Simulation summary

[r2SCAN] ScAgGe2 (space group P4/mmm): main component Vzz of the EFG tensor at Ge = 12.9 ×10²¹ V/m², electric field gradient asymmetry η at the germanium nucleus = 0.57, magnitude of the Ge quadrupole coupling constant = 61.0 MHz, Ge NQR frequency ν_NQR (highest line) = 9.90 MHz
[r2SCAN] tetragonal Ca2AgGa2 (space group P4/mbm): main component Vzz of the EFG tensor at Ca = 2.40 ×10²¹ V/m², electric field gradient asymmetry η at the calcium nucleus = 0.26, magnitude of the Ca quadrupole coupling constant = 2.37 MHz, Ca NQR frequency ν_NQR (highest line) = 0.503 MHz, main component Vzz of the EFG tensor at Ag = 10.2 ×10²¹ V/m², electric field gradient asymmetry η at the silver nucleus = 0.00
[r2SCAN] hexagonal LuCd2 (space group P6/mmm): main component Vzz of the EFG tensor at Lu = -9.93 ×10²¹ V/m², electric field gradient asymmetry η at the lutetium nucleus = 0.00, magnitude of the Lu quadrupole coupling constant = 838 MHz, Lu NQR frequency ν_NQR (highest line) = 180 MHz, main component Vzz of the EFG tensor at Cd = 12.8 ×10²¹ V/m², electric field gradient asymmetry η at the cadmium nucleus = 0.00
[r2SCAN] monoclinic SrMgCu (space group C2/m): main component Vzz of the EFG tensor at Sr = -3.26 ×10²¹ V/m², electric field gradient asymmetry η at the strontium nucleus = 0.33, magnitude of the Sr quadrupole coupling constant = 24.1 MHz, Sr NQR frequency ν_NQR (highest line) = 3.98 MHz, main component Vzz of the EFG tensor at Mg = 1.20 ×10²¹ V/m², electric field gradient asymmetry η at the magnesium nucleus = 0.80
[r2SCAN] monoclinic Pb2TeO5 (space group C2/c): main component Vzz of the EFG tensor at Pb = 13.5 ×10²¹ V/m², electric field gradient asymmetry η at the lead nucleus = 0.13, main component Vzz of the EFG tensor at Te = 20.1 ×10²¹ V/m², electric field gradient asymmetry η at the tellurium nucleus = 0.14
[r2SCAN] tetragonal BaAuIn5 (space group P4/mmm): main component Vzz of the EFG tensor at Ba = 2.91 ×10²¹ V/m², electric field gradient asymmetry η at the barium nucleus = 0.00, magnitude of the Ba quadrupole coupling constant = 16.6 MHz, Ba NQR frequency ν_NQR (highest line) = 8.30 MHz
[r2SCAN] tetragonal BaPdIn2Sn (space group I4mm): main component Vzz of the EFG tensor at Ba = 6.02 ×10²¹ V/m², electric field gradient asymmetry η at the barium nucleus = 0.00, magnitude of the Ba quadrupole coupling constant = 34.3 MHz, Ba NQR frequency ν_NQR (highest line) = 17.2 MHz, main component Vzz of the EFG tensor at In = 10.7 ×10²¹ V/m², electric field gradient asymmetry η at the indium nucleus = 0.07
[r2SCAN] rhombohedral LaCo3Si7 (space group R-3c): main component Vzz of the EFG tensor at La = 8.37 ×10²¹ V/m², electric field gradient asymmetry η at the lanthanum nucleus = 0.00, magnitude of the La quadrupole coupling constant = 41.7 MHz, La NQR frequency ν_NQR (highest line) = 8.93 MHz, main component Vzz of the EFG tensor at Co = -6.55 ×10²¹ V/m², electric field gradient asymmetry η at the cobalt nucleus = 0.55
[r2SCAN+rVV10] orthorhombic K4AmP2S8 (space group Ibam): main component Vzz of the EFG tensor at P = 1.30 ×10²¹ V/m², electric field gradient asymmetry η at the phosphorus nucleus = 0.40
[r2SCAN] trigonal PaVSiO6 (space group P312): main component Vzz of the EFG tensor at O = -4.61 ×10²¹ V/m², electric field gradient asymmetry η at the oxygen nucleus = 0.87, magnitude of the O quadrupole coupling constant = 2.85 MHz, O NQR frequency ν_NQR (highest line) = 0.770 MHz
[r2SCAN] tetragonal MnRh4AuGa2 (space group P4/mmm): main component Vzz of the EFG tensor at Mn = -0.32 ×10²¹ V/m², electric field gradient asymmetry η at the manganese nucleus = 0.00, magnitude of the Mn quadrupole coupling constant = 2.55 MHz, Mn NQR frequency ν_NQR (highest line) = 0.766 MHz, main component Vzz of the EFG tensor at Rh = -2.36 ×10²¹ V/m², electric field gradient asymmetry η at the rhodium nucleus = 0.49
[r2SCAN+rVV10] triclinic La10Re2Br15 (space group P-1): main component Vzz of the EFG tensor at Re = 55.8 ×10²¹ V/m², electric field gradient asymmetry η at the rhenium nucleus = 0.63, magnitude of the Re quadrupole coupling constant = 2617 MHz, Re NQR frequency ν_NQR (highest line) = 736 MHz
[r2SCAN+rVV10] monoclinic Pb3SnI2Br6 (space group C2/m): main component Vzz of the EFG tensor at Sn = -2.56 ×10²¹ V/m², electric field gradient asymmetry η at the tin nucleus = 0.49, main component Vzz of the EFG tensor at I = 25.0 ×10²¹ V/m², electric field gradient asymmetry η at the iodine nucleus = 0.95, magnitude of the I quadrupole coupling constant = 416 MHz, I NQR frequency ν_NQR (highest line) = 111 MHz
[r2SCAN+U] trigonal Ac3CuMn2O9 (space group P-3m1): main component Vzz of the EFG tensor at Cu = 0.05 ×10²¹ V/m², electric field gradient asymmetry η at the copper nucleus = 0.00, magnitude of the Cu quadrupole coupling constant = 0.259 MHz, Cu NQR frequency ν_NQR (highest line) = 0.129 MHz, main component Vzz of the EFG tensor at Mn = -0.08 ×10²¹ V/m², electric field gradient asymmetry η at the manganese nucleus = 0.00
[r2SCAN+rVV10] Fr2SnCl4 (space group I4/mmm): main component Vzz of the EFG tensor at Fr = -5.27 ×10²¹ V/m², electric field gradient asymmetry η at the francium nucleus = 0.00, main component Vzz of the EFG tensor at Sn = 0.124 ×10²¹ V/m², electric field gradient asymmetry η at the tin nucleus = 0.00
[r2SCAN] orthorhombic W2MoB (space group Cmcm): main component Vzz of the EFG tensor at B = 0.39 ×10²¹ V/m², electric field gradient asymmetry η at the boron nucleus = 0.22, magnitude of the B quadrupole coupling constant = 0.385 MHz, B NQR frequency ν_NQR (highest line) = 0.194 MHz